First-principles data

formula & space group & system & theory & result \\
\hline
hafnium tantalum carbide (HfTa$_3$C$_4$) & I4/mmm, #139 & neutral v$_\text{Ta}$ (site 2 of 2), calculated in a cell of 32 atoms & r²SCAN & near-Fermi-level density of states (DOS, window half-width ≈ 0.4 eV) 0.232 states/eV per atom \\
indium gallium aluminum nitride (InGa$_3$Al$_2$N$_6$) & P31m, #157 & - & N12-SX & calculated E$_g$ (direct) 3.622 eV; m$_h$* (harmonic average over directions) 0.594 m0 \\
YAlGeO$_5$ & Pbam, #55 & Ga$_\text{Ge}$, 1/4 substitution & GGA-PBEsol & calculated largest energy gap near the Fermi level 3.936 eV; calculated energy gap between occupied and unoccupied states 0.000 eV \\
CaHfCu4Al2 & P-6m2 & - & r²SCAN & length of lattice vector a 4.232 Å; unit-cell edge length c 8.501 Å \\
K$_3$H$_2$F & Immm, #71 & (100) surface plane, thickness t = 5.8 Å & HSE06 & E$_{surf}$ 0.36 J m-2 \\
TiCoNiZn & F-43m & (110) surface, 4.1 Å film & GGA-PBEsol & near-Fermi-level density of states (DOS, window half-width ≈ 0.2 eV) 0.683 states/eV per atom \\
cadmium zinc selenide (Cd$_5$Zn$_3$Se$_8$) & Cm, #8 & neutral Cd$_\text{Zn}$ (site 1 of 3), calculated in a cell of 32 atoms & HISS & calculated largest energy gap near the Fermi level 2.095 eV; calculated energy gap between occupied and unoccupied states 2.095 eV \\
magnesium cadmium telluride (Mg$_2$CdTe$_3$) & Cc, #9 & - & PET-OMat-S (machine-learned potential) & volume 35.1 Å³ per atom \\